* δ-Al3Pd2 in P-3m1, +1% uniaxial strain along [1-100]: rSCAN calculated Eg 0.00 eV
* Al4As3GaSb2 in I-4m2: PBEsol lowest q = 0 optical phonon frequency ν_opt (minus sign if imaginary) 48.01 cm^-1